First-principles data

Crystal & System & Method & Remark & Isotropic hyperfine constant A_iso of ¹¹⁵In [MHz] & Weakest principal hyperfine coupling to the indium-115 nucleus [MHz] & Middle eigenvalue of the In-115 hyperfine matrix (ordered by magnitude) [MHz] & A_max(¹¹⁵In) (hyperfine principal value of largest magnitude) [MHz] \\
\hline
amorphous InGaZnO4 & In atom (neighbours O at 2.05, 2.07, 2.13, 2.29 and 2.45 Å; nearest metal Zn at 3.17 Å; 2.66 Å from the defect) at an O vacancy holding two H (charge +1; as two H on metals; the missing O was bonded to 1 Ga and 3 Zn; nearest metals Zn at 1.8 Å, Zn at 1.9 Å, Zn at 2.6 Å, Ga at 3.1 Å and In at 3.4 Å) & DFT-r2SCAN & a learned potential made the glass; the structure isn't a minimum in HSE06; this method's Ga and In couplings were 30 to 70% too small in two measured radicals; the isotropic part lacks core polarization; this form is never the stable one in HSE06 & -72.6 & -70.5 & -73.3 & -73.9 \\